Calculated properties

Calculations on LaPdZn4Ga2 [P4/mmm] with DFT (r2SCAN) yield a shear modulus G of 21 GPa and a Young modulus of 59 GPa.
Calculations on BaAgAs [P63/mmc] (element: Ba) with PBEsol, harmonic yield a one-dimensional root mean square displacement of barium atoms at 298 K (PBEsol) of 0.103 Å.
With DFT (r2SCAN), we obtain for EuMgPd [Pnma] a D_calc of 6.68 g/cc, a signed distance to the hull of all other phases (positive above) of -28 meV/atom, an energy of cohesion of 3.26 eV per atom and a density of states at the Fermi level of 0.59 per eV per atom.
Calculations on 12R-Ba4CeMn3O12 with DFT (r2SCAN) yield a net magnetic moment μ of 0.0 μB/atom.
Calculations on Nb3Co [Pm-3n] with DFT (r2SCAN) yield a D_calc of 8.61 g/cc, a signed distance to the hull of all other phases (positive above) of 58 meV/atom and an energy of cohesion of 6.02 eV per atom.
With DFT (r2SCAN), we obtain for HgSc2O4 [C2/m] a net magnetic moment μ of 0.0 μB/atom.
With the learned potential PET-MAD, at its own relaxed structure and not DFT's, we obtain for CsAg4Cl5 [Pmmn] a MLIP-relaxed volume of 24.86 Å3/atom, a formation energy E_f from a purely MLIP-based relaxation of -0.910 eV per atom and an energy above the hull after geometry optimization with a machine-learning force field alone of 62 meV/atom.
Calculations on Tl2Ag2SiS4 [C2/c] with r2SCAN+rVV10 yield a net magnetic moment μ of 0.0 μB/atom.
With r2SCAN+U+rVV10, we obtain for Sr3Co2O5Cl2 [Ccce] a D_calc of 4.85 g/cc.
Calculations on LiTlTe [P63/mmc] with r2SCAN+rVV10 yield a formation energy from the elements of -0.7 eV per atom.
Calculations on Mn7Fe2Sb8 [Cm] with DFT (r2SCAN) yield a net magnetic moment μ of 1.8 μB/atom.
Calculations on K2OsBr6 [I4/mmm] with DFT (r2SCAN) yield a net magnetic moment μ of 0.0 μB/atom.
Calculations on Mn2FeCl7 [P1] with r2SCAN+rVV10 yield a net magnetic moment μ of 0.5 μB/atom.
Calculations on Y2Th2GeTe5 [P2/m] with r2SCAN+rVV10 yield a net magnetic moment μ of 0.0 μB/atom.
With r2SCAN+U+rVV10, we obtain for Ni2CrCl6 [Pnnm] a maximum local moment m_max of 3.40 μB, a saturation magnetic polarisation Js of 0.00 T and a lowest energy among non-FM spin configurations, referenced to FM of -59 meV per magnetic atom.
With DFT (PBE), we obtain for Tm4NiGe3 [Cm] (remark: 4f moments left out) a net magnetic moment μ of 0.0 μB/atom.